[r2SCAN molecular dynamics] β-Si3N4(0001) with 6.0 NH2 and 6.0 NH per nm², then modified (added HCl: 2.7 per nm²), recoil ejection of NH4 from the surface, kick along the outward normal to the group NH4 as a whole, which has no covalent bonds to the surface and whose N lies 1.01 Å below the highest atom, 1.50 nm² cell at 0 K, one trajectory after a recoil of 5.961 eV: restoring force on the NH4 group at t = 6.75 fs = 0.85 eV/Å, restoring force on the NH4 group at t = 13.7 fs = 1.21 eV/Å, restoring force on the NH4 group at t = 20.83 fs = 1.19 eV/Å, restoring force on the NH4 group at t = 28.29 fs = 0.99 eV/Å, restoring force on the NH4 group at t = 35.23 fs = 0.89 eV/Å